Computed values

According to r²SCAN, CaScSe2 [R-3m] has an elastic constant (C11) of 125 GPa, an elastic constant (C12) of 32.8 GPa, an elastic constant (C13) of 45.6 GPa, an elastic constant (C33) of 116 GPa, an elastic constant (C44) of 58.4 GPa and an elastic constant (C14) of 18.0 GPa.

According to r2SCAN+rVV10, C3H19NNa2O12P2 [P-1] has an elastic constant (C45) of -1.5 GPa, an elastic constant (C46) of -0.4 GPa and an elastic constant (C56) of 3.0 GPa.

According to r²SCAN, Pt4CuZn3 [I4/mmm] has an elastic constant (C11) of 279 GPa, an elastic constant (C12) of 161 GPa, an elastic constant (C13) of 179 GPa, an elastic constant (C33) of 219 GPa, an elastic constant (C44) of 90.2 GPa and an elastic constant (C66) of 103 GPa.

According to r²SCAN, UCoB4 [Pbam] has an elastic constant (C44) of 164 GPa, an elastic constant (C55) of 164 GPa and an elastic constant (C66) of 236 GPa.

According to r²SCAN, Ti2Mn4Ga3 [C2/m] has an elastic constant (C46) of 19.6 GPa.

According to r²SCAN, AuCu3-type YSn3 [Pm-3m] has an elastic constant (C11) of 70.4 GPa, an elastic constant (C12) of 59.3 GPa and an elastic constant (C44) of 26.1 GPa.

At the r2SCAN+U+rVV10 level, Co3CrO8 [C2/m] shows an elastic constant (C46) of 36.7 GPa.

At the r²SCAN level, TaIr2Zn [Pmmm] shows an elastic constant (C44) of 127 GPa, an elastic constant (C55) of 86.2 GPa and an elastic constant (C66) of 146 GPa.